Computed values

Crystal; System; Theory; Remark; Result
the reaction Mo(NH3)(PF3)* → Mo(PF3)* + NH3* on Mo/N-terminated β-Mo2N(001); -; harmonic transition-state theory on optB88-vdW//rev-vdW-DF2; "the same calculation in rev-vdW-DF2 missed its lab check on barriers; the program warned about an electronic state"; 300 °C reverse rate constant per site at unit coverages, log10(k/s⁻¹) 8.6
T-phase (P42/nmc) HfO2 (110) film with 6 layers of metal ions and vacuum on both sides; 1 adsorbed HF per face per 26 Å² surface unit cell, indices based on a 3.6 × 3.6 × 5.2 Å unit cell; r2SCAN+rVV10; "the same calculation in HSE06 missed its lab check; it may have no barrier to the lower form; sensitive to the arrangement of H; only metastable; the k-mesh can miss a band edge"; ionisation energy from the bulk band edge (mean of both faces) 8.20 eV
Si-I; defect pair of carbon in an interstitial position and hydrogen in an interstitial position, charge +1, Cs symmetry, local vibrational mode: the 7th highest of 7, mostly of atoms other than the defect's H and C; r2SCAN; -; "fraction of the mode's kinetic energy on a Si atom 1.92 Å from the defect's C atom (larger fraction of 2 such atoms) 0.17; kinetic energy fraction of the mode localized on the smaller contributor of the 2 Si neighbors at 1.92 Å from the defect C 0.17; kinetic energy distribution (KED) fraction for one silicon atom 1.80 Å from the defect's carbon 0.10; fraction of the mode's kinetic energy localized on the defect's C atom 0.08; mode kinetic energy fraction on the top contributor of 4 nearby Si atoms 0.07; modal KE fraction (nearby Si, 2nd highest value of 4) 0.07"
the second transition state in the aqueous cleavage of the Si-N bond of Si(NHSiH3)3-NH2 (a cluster model of silicon nitride) by water; "3 further explicit waters, in pure water, associative path; at this point: Si-N breaks"; B3LYP-D4/C-PCM; -; "interatomic distance r(Si-N) for the bond to the departing group 2.507 angstrom; abs(ν_imag) 106 cm^-1"
COOH on the Si-terminated C49-TiSi2(021) surface (a < c < b); -; optB88-vdW//rev-vdW-DF2; the same calculation in rev-vdW-DF2 missed its lab check; formation energy relative to H2O(g), CH4(g) and H2(g) 0.97 eV
dissociation of adsorbed SiHI3 into adsorbed SiHI2 and I on the Co/Si-terminated CoSi(100) surface; -; optB88-vdW//rev-vdW-DF2; "not checked against measurements; an adsorbate has partly split"; reaction energy with each species adsorbed separately -0.36 eV
4H-SiC; indium atom occupying a silicon lattice site, 4H polytype, charge 0, spin 1/2, on the hexagonal site of Si, about C1 symmetry, nucleus: Si with 4 C at 1.85 to 1.89 Å, 1.85 Å from the atom with the most spin; HSE06; the isotropic part lacks core polarization; "²⁹Si principal hyperfine coupling constant (smallest in magnitude) 19.3 MHz; intermediate-magnitude principal value of the ²⁹Si hyperfine tensor 19.4 MHz; largest-magnitude principal value of the ²⁹Si hyperfine tensor 20.0 MHz"
gas-phase dissociation ZnMeF → ZnF + CH3; -; CCSD(T)//ωB97X-D3(BJ); not checked against measurements; 0 K bond dissociation energy 3.34 eV
densified glassy SiO2; one CO2 molecule, saddle point at a single cell's diffusion bottleneck, in an Si8O8 ring, centered 2.11 Å from the closest atom of the guest-free glass, closest contact d(C–O) = 2.43 Å; r2SCAN+rVV10; "the glass is a bond-switching model; a lower path may be missing"; "harmonic wavenumber ν̃ of the highest-frequency guest mode in a rigid glass matrix 2420 cm^-1; harmonic wavenumber ν̃ of the 2nd highest guest mode in a rigid glass matrix 1360 cm^-1; 3rd highest harmonic frequency from the guest-only partial Hessian 610 cm^-1; 4th highest harmonic frequency of the guest (host atoms fixed) 590 cm^-1; 5th highest harmonic frequency of the guest (host atoms fixed) 320 cm^-1; 6th highest harmonic frequency of the guest (host atoms fixed) 290 cm^-1"
the aqueous cleavage of the Si-N bond of Si(NHSiH3)2F-NHSiH3 (a cluster model of silicon nitride) by F⁻ with NH4⁺; 3 further explicit waters, etchant at 1 mol/L, its parts already together, associative path; ωB97M-V/SMD//B3LYP-D4; this method missed its lab check; product-complex free energy at 25 °C, referenced to the free reactants -26.1 kJ/mol
sapphire (Al2O3); copper in an interstitial position, charge +1, atom: O with 4 Al at 1.88 to 2.05 Å and 1 Cu at 2.06 Å, 2.1 Å from the defect; r2SCAN ΔSCF; such values missed their lab check; "O 1s core-level shift relative to the perfect crystal 0.41 eV; initial-state O 1s binding-energy shift with respect to the pristine crystal 0.80 eV; final-state contribution to the O 1s core-level shift relative to the perfect crystal -0.39 eV"
amorphous In-Ga-Zn oxide (In:Ga:Zn = 2:1:3); "nearest metal to an H on metal at an O vacancy holding one H (charge -1; with two electrons trapped on metals)"; HSE06 ΔSCF on r2SCAN geometries; "not checked against measurements; a learned potential made the glass; some sites may ionize in a larger cell; some sites include a lasting rearrangement of the glass; most sites are probably less stable than at charge +1"; 1-sigma scatter of the Zn 2p core-electron binding energy shift (ΔCEBE) across 5 sites where the atom concerned is zinc 0.29 eV
gas-phase DEA reaction IrH(CO) + e⁻ → Ir(CO) + H⁻; -; B2GP-PLYP-D3(BJ)//ωB97X-D3(BJ); "not checked against measurements; includes a large, rough spin-orbit shift"; 0 K thermochemical limit for the reaction 2.20 eV
transition state of the gas-phase reaction RuO4 + Si(NH2)(OSiH3)3 → RuO3(OSi(OSiH3)3)(NH2); "singlet path, step 2 of 2; second reactant: a molecular model of an amino group on oxide; surface modeled: silicon oxynitride"; ωB97X-V; -; "r_Si–N (bond cleaved in the reaction) 2.22 angstrom; Si-N Mayer bond order (bond broken by the reaction) 0.39; Ru–N distance (bond formed in the reaction) 2.03 angstrom; Mayer bond order of the Ru–N bond formed in the reaction 0.91; Si–O distance (bond formed in the reaction) 1.68 angstrom; Mayer bond order of the Si–O bond formed in the reaction 0.96"
amorphous 2:2:1 indium-gallium-zinc oxide; "In atom (bonded to 6 O; to 5 O without the defect; 3.78 Å from the defect) at interstitial H (charge +1; as a hydroxyl; nearest metals Ga at 2.4 Å, In at 2.6 Å, In at 2.7 Å, In at 3.0 Å and Ga at 3.3 Å)"; r2SCAN; "not checked against measurements; a learned potential made the glass; includes a lasting rearrangement of the glass; without the cell's charged background, about 0.2 eV higher per unit of positive charge; with the core hole its sign may differ"; "initial-state In 1s core-level shift (CLS) from the mean In binding energy in the defect-free film 0.20 eV; initial-state ΔBE(In 1s) vs. the same atom without the defect 0.05 eV"
the gas-phase dissociative electron attachment e⁻ + EtCpH → EtCp + H⁻; parent molecule: 1-ethylcyclopentadiene; PBE0-D3(BJ)//ωB97X-D3(BJ); not checked against measurements; 0 K thermochemical limit for the reaction 2.69 eV